Calculated properties

1. Lu2O2Te [P-3m1]: SCAN+rVV10 calculated band gap 0.49 eV
2. TiAgCu2 [Fm-3m]: DFT-LDA volume 13.3 Å³/atom
3. Ti4Co7Ni [P2/m, #10], P = 20 GPa: EAM (force field) volume 11.8 Å³/atom
4. Cu2B2STe2Se [C2, #5]: r2SCAN+D3(BJ) (remark: doubtful) mean electronic relative permittivity 9.838, long-wavelength refractive index (mean over directions) 3.136